DFT results

| crystal | case | theory | remark | adatom binding energy E_b, free-atom reference (positive = bound) [eV] |
|---|---|---|---|---|
| a single Co adatom on Si(110), with one H on each top Si atom | including any reaction with the surface | r²SCAN+rVV10 | this method missed its lab check; it reacts with the surface, and a lower structure may well be missing | 2.95 |